DFT results

## AgCrHfS4 (Cm)
DFT-r2SCAN results
44 component of the elastic stiffness tensor in Voigt notation: 40.8 GPa
55 component of the elastic stiffness tensor in Voigt notation: 30.2 GPa
66 component of the elastic stiffness tensor in Voigt notation: 10.1 GPa
15 component of the elastic stiffness tensor in Voigt notation: 5.6 GPa
25 component of the elastic stiffness tensor in Voigt notation: 2.8 GPa
35 component of the elastic stiffness tensor in Voigt notation: -17.9 GPa

## ZnNi₂F₆ (P4₂/mnm)
r2SCAN+U results
11 component of the elastic stiffness tensor in Voigt notation: 141 GPa
12 component of the elastic stiffness tensor in Voigt notation: 113 GPa
13 component of the elastic stiffness tensor in Voigt notation: 96.3 GPa
33 component of the elastic stiffness tensor in Voigt notation: 217 GPa
44 component of the elastic stiffness tensor in Voigt notation: 43.0 GPa
66 component of the elastic stiffness tensor in Voigt notation: 95.8 GPa